1. an extra Al atom in borosilicate glass with four B to 15 Si, charge +1, Fermi level at mid-gap, mean over cells' lowest sites: DFT (r2SCAN) (remark: not checked against measurements; the glass is a bond-switching model) E_sol vs. bulk Al 1.34 eV, solution energy relative to a free Al atom -2.24 eV
2. InGaZnO4 quenched into the amorphous state at 3 K ps⁻¹, O atom (bonded to 2 Ga and 1 Zn; 3.75 Å from the defect) at interstitial H (charge -1; as a hydroxyl; nearest metals Ga at 2.3 Å, Ga at 2.5 Å, In at 2.7 Å, In at 2.9 Å and Ga at 2.9 Å): HSE06 on r2SCAN geometries (remark: such values missed their lab check; a learned potential made the glass; it may ionize in a larger cell; metals trap two of the electrons, and in HSE06 such forms are almost never as stable as charge +1; includes a lasting rearrangement of the glass) NQCC C_Q for ¹⁷O 4.92 MHz
3. SiON wet-etch step in which HF2⁻ cleaves the Si-O bond of the model cluster Si(NHSiH3)2(OH)-OSiH3 in water, extra explicit waters: 3, etchant: 1 M, mechanism: associative: r2SCAN-D4/SMD//B3LYP-D4 (remark: this method missed its lab check; the change with temperature is unreliable) log10 of the per-bond transition state theory rate in s⁻¹ at 80 °C in 1 M etchant 5.2
4. NH2 adsorbed on Ru(0001) precovered with 1.3 (Cp) per nm², 1.59 nm² cell: rev-vdW-DF2 q_ads (Bader) -0.36 e, work function shift upon adsorption -0.20 eV, ω_max of the adsorbate (harmonic) 3403 cm-1
5. BN in F-43m, interstitial P, charge +3, no free-carrier scattering, 1e20 defects/cm³, 300 K, relaxation-time approximation: PBEsol (partly with r2SCAN force constants) + T-matrix and Boltzmann transport (remark: the same calculation in r2SCAN missed its lab check on dopants that give free carriers; the defect's scattering is probably a little low; from a small supercell, whose images affect the defect strongly) vibrational frequency below which modes carry 50% of the phonon heat flux 5.0 THz, Λ_ph at 50% cumulative κ_ph 770 nm
6. O2 interstitial in amorphous Ga2O3, site: beside a void, form at q = 0: triplet O2, metal bonds: none on either O: HSE06 (relaxed in HSE06) (remark: a learned potential made the glass; not checked against measurements, and a related check on crystals missed; one site in one model) E_c − ε(2-/0) 1.13 eV, E_c − ε(-/0) 0.37 eV, E_c − ε(2-/-) 1.89 eV
7. a free-standing (110) film of 6 cation layers cut from tetragonal (P42/nmc) HfO2, indexed on a 3.6 × 3.6 × 5.2 Å cell, with 1 × (O replaced by 2 F) on each face per 26 Å² cell: LDA on r2SCAN+rVV10 geometries (remark: not checked against measurements; it may have no barrier to the lower form; the bare film was held to its symmetry; only metastable) surface reaction energy for HF on the bare film, per O swapped for 2 F with H2O eliminated (negative if downhill) -2.897 eV
8. (001)-oriented polar orthorhombic Hf0.5Zr0.5O2 (space group Pca2_1) between short-circuited (110)-oriented molybdenum electrodes, 8 cation planes, ordered cation sublattice, film's in-plane lattice imposed on bcc Mo, abrupt monodomain model, top interface with Y on all outermost cation sites and a deficit of 1/2 O per such site, P (from cubic fluorite) pointing away from the bottom interface: r2SCAN+rVV10 (remark: the same calculation in HSE06 missed its lab check) n-type Schottky barrier with polarisation pointing away from the interface 1.48 eV, φ_Bn at the interface where P points from the film into the electrode 0.86 eV, φ_Bp at the interface where P points from the electrode into the film 3.10 eV, hole Schottky barrier height with polarization pointing toward the interface 3.72 eV
9. methylated amorphous SiO2 (a model of SiOCH), with 2.8 Si-CH3 and 1.4 OH per nm², tricarbonyl(trimethylenemethane)ruthenium adsorbed on a full inhibitor layer of butylphosphonic acid (bound by BuPO3H2 + OH* → PC4H10O3* + H2O; 0.7 per nm²), 1.45 nm² cell: transition-state theory on optB88-vdW//r2SCAN+rVV10 (remark: not checked against measurements; one patch of a glass that a learned potential made; the slab may have a lower form; with estimated vibrations) Arrhenius desorption activation energy of the intact molecule at 250 °C 0.67 eV, log10[k_des,mol (s⁻¹)] at 150 °C 9.6, log10[k_des,mol (s⁻¹)] at 250 °C 11.1, log10[k_des,mol (s⁻¹)] at 350 °C 12.2
10. gas-phase dissociative ionization e⁻ + Zr(MeCp) → Zr⁺ + MeCp + 2 e⁻: B2GP-PLYP-D3(BJ)//ωB97X-D3(BJ) (remark: not checked against measurements; a ground state's spin is unsure; an electronic state is unsure; an atom's spin-orbit lowering may be too small) 0 K thermochemical limit for the reaction 10.42 eV
11. bare W(110), reaction Hf(OtBu)4 → C16H35HfO4* + H* (by C-H scission; Hf(OtBu)4 = tetrakis(tert-butoxo)hafnium) at a full inhibitor layer of butylphosphonic acid (bound by BuPO3H2 → PC4H10O3* + ½ H2; 5.4 per nm²), 1.48 nm² cell, gas at 10 Pa: transition-state theory on optB88-vdW//r2SCAN+rVV10 (remark: not checked against measurements; a surface atom is drawn up, over an unknown barrier; from a constrained structure, not a true saddle; the final products' energy is unknown; with estimated vibrations) log₁₀ of the net reaction rate per surface site (s⁻¹) at 150 °C, side reactions ignored -86.1, log₁₀ of the net reaction rate per surface site (s⁻¹) at 250 °C, side reactions ignored -71.1, log₁₀ of the net reaction rate per surface site (s⁻¹) at 350 °C, side reactions ignored -60.8
12. bare Rh(111) substrate, ordered monolayer of the thiol C12H26S (R-SH → RS* + ½ H2, R = dodecyl), 4.6 molecules per square nanometre, with 2 in the computational cell: optB88-vdW on rev-vdW-DF2 geometries (remark: this kind of calculation missed its lab check; such changes were mostly too negative; noisy by about 0.05 eV) WF shift vs. uncoated substrate -1.70 eV